First-principles data

Task: estimate the RPBE-D3//r2SCAN+rVV10 result for Hf(NEtMe)4 adsorbed on amorphous SiO2 with 4.1 OH per nm² (molecular adsorbate, areal density 0.69 nm⁻²) (remark: the same calculation in r2SCAN+rVV10 missed its lab check; one small patch, and a learned potential made the glass; the surface is metastable, as it has a lower form; at best metastable, as a reacted form is lower in r2SCAN+rVV10).
Answer: adsorption energy (negative if bound) -1.22 eV

Task: estimate the binary-encounter-Bethe (BEB) theory on Hartree-Fock orbitals with an ωB97M-V threshold result for gaseous Si3Cl8 (name: octachlorotrisilane) (remark: not checked against measurements).
Answer: total electron-impact ionization cross section at 70 eV 30.3 Å², total electron-impact ionization cross section at 100 eV 29.2 Å², total electron-impact ionization cross section at 200 eV 22.6 Å², total electron-impact ionization cross section at 500 eV 13.0 Å² and total electron-impact ionization cross section at 1000 eV 7.77 Å²